crystal  space group  system  functional  remark  result
Ni3Si  Pm-3m  dissolved W, rich limits set by the pure elements or spontaneous vacancies, ignoring other compounds  PBEsol on r²SCAN geometries  the same calculation in r2SCAN missed its lab check; this route is in doubt  activation energy for Ni-vacancy-mediated diffusion at equilibrium under Ni-rich conditions, referenced to the most stable site 4.65 eV; Q (V_Ni mechanism, equilibrium, Si-rich, from the most stable site) 1.75 eV
an O vacancy with added N near the interface of amorphous HfO2 on amorphous In2O3  -  1.0 Å into the amorphous HfO2 from interface 1  r2SCAN  one site in one model; a lower structure may be missing; the defect moves or rebonds away from this site; includes a wider rearrangement of the stack; not checked against measurements  binding energy of N relative to a free N atom (positive if bound), Fermi level at the VBM of amorphous In₂O₃ 5.20 eV; binding energy Eb referenced to an isolated N atom, positive for a bound state, for the Fermi level at the middle of the amorphous In₂O₃ band gap 3.52 eV
monoclinic hafnium oxide  P2₁/c  N–Zr defect pair (Nᵢ–Zr_Hf), charge 0, spin 1/2, about C1 symmetry, nucleus: O with 3 Hf at 2.04 to 2.15 Å, 2.51 Å from the atom with the most spin  HSE06  this charge is never the stable one  ¹⁷O HFC principal value Aii (lowest in magnitude) -5.87 MHz; ¹⁷O A-tensor eigenvalue of intermediate magnitude -6.10 MHz; ¹⁷O A-tensor eigenvalue of largest magnitude -32.2 MHz; core-polarisation term of the isotropic ¹⁷O HFCC 7.10 MHz
La₂Si₂O₇ in non-crystalline form  -  reaction Si-O + HF → Si-F + H-O of one molecule with one Si-O bond, at one 1.64 Å bond picked for a low product, with the attacked Si bonded to 4 O, and the leaving O to 1 Si and 2 La at angles of 96° and 108° to the bond, at the transition state  r²SCAN+rVV10  a learned potential made the glass; other bonds change too; the highest of 2 saddles; a higher saddle may lie on the way  atoms-in-molecules (AIM) charge on the Si undergoing attack 3.21 e; atoms-in-molecules (AIM) net charge of the leaving oxygen -1.47 e; net Bader charge on the reacting molecule's F -0.88 e; net Bader charge on the transferring H 0.67 e
the reaction cyclo[C(CHC)CHCHCHCH]* → cyclo[C(CC)CHCHCHCH]* + H* on Al/Ru-terminated RuAl(110)  -  -  optB88-vdW//rev-vdW-DF2  the same calculation in rev-vdW-DF2 missed its lab check  transition-state energy relative to the adsorbed reactant 0.80 eV
cubic yttrium oxide  -  H–Hf defect pair (Hᵢ–Hf_Y), charge -1, C1 symmetry, local vibrational mode: the 2nd highest of 3  HSE06 at r²SCAN's lattice  -  harmonic frequency ω 1111 cm-1
defect complex V_O + 2 H near the heterointerface of an amorphous HfO₂ film on amorphous InGa₃Zn₂O₈  -  0.7 Å into the amorphous InGa3Zn2O8 from interface 1  r2SCAN  one site in one model; a metastable level in HSE06; the glass itself may hold the carrier; the passivant doesn't stay bonded at the defect; the same calculation in HSE06 missed its lab check  +3/+2 trap level above the valence band edge of amorphous InGa₃Zn₂O₈ 0.62 eV
gas-phase dissociation Ti(MeCp)H3⁻ → TiH3 + MeCp⁻  -  -  ωB97M-V//ωB97X-D3(BJ)  not checked against measurements; unsure, as CCSD(T) disagrees  ΔE_diss(0 K) 3.39 eV
[TiF₂(OH)₃(H₂O)]¹⁻/²⁻ couple in aqueous solution  -  -  r²SCAN-D4/SMD//B3LYP-D4 with no outer waters and a literature proton hydration energy  the same calculation in ωB97M-V/SMD missed its lab check; the method's mean absolute error on like measurements is 0.26 V  standard reduction potential on the SHE scale -2.20 V
P21/c monoclinic phase of ZrO₂ with C dopants at 1.56% of anion sites and charge-neutralizing O vacancies at 1.56% of sites  -  stress-free, Zr32CO62 cell  r²SCAN+rVV10  -  ⟨ε^S⟩, static relative permittivity 19.7; ε_min^S (static, smallest principal value) 16.7; intermediate principal clamped static permittivity ε^S 20.7; highest principal static k value at fixed strain 21.7
diamond cubic Si  Fd-3m  Te on Si's site next to a vacancy of Si, charge 0, spin 1, about C3v symmetry, nucleus: Si with 3 Si at 2.35 to 2.37 Å, with the most spin, mean of 3 alike  r²SCAN on HSE06 geometries  the ground state is unsure; the isotropic part lacks core polarization  ²⁹Si isotropic hyperfine coupling constant -206 MHz; ²⁹Si anisotropic HFCC A_aniso (A∥ = A_iso + 2A_aniso) -17.7 MHz
O-site vacancy in amorphous quaternary In–Ga–Sn–O, In:Ga:Sn = 4:1:1  -  Fermi level at the conduction band minimum, against ½O2  HISS  a learned potential made the glass; not checked against measurements; some of its traps are shallow in r2SCAN, and may ionise in a larger cell  standard deviation of the formation energy over sites, charge state 0 0.51 eV